| Compound | System | Method | Remark | Infrared (IR) absorption intensity lost per simulation cell, as for one line of the same height [km/mol] |
|---|---|---|---|---|
| amorphous SiO2 with 4.1 OH per nm² | loss peak (mostly the O-H stretch of hydrogen-bonded OH bonded to Si) in the infrared difference spectrum (after less before, reacting groups only, field normal to the surface, 20 cm-1 line width) of the step O-H* + O-HfCl3* → (O)2HfCl2* + HCl (earlier: HfCl4 binds at O-H and loses Cl as HCl), 1.5 nm² cell | r2SCAN+rVV10 | not checked against measurements; one small patch, and a learned potential made the glass; the product may have lower forms | 18 |
| otherwise pristine 2×1-reconstructed silicon (001) surface | loss peak (mostly the Si-H stretch of SiH bonded to three Si) in the infrared difference spectrum (after less before, reacting groups only, field normal to the surface, 20 cm-1 line width) of the step H* + H* → H2(g) (at neighbouring atoms of two dimers in one row (Si-H and Ge-H)), computational cell 2.4 nm² in area | r2SCAN+rVV10 | not checked against measurements; this method's intensities are noisy on Si and Ge, and weak ones by twofold or more; the product may have lower forms | 13 |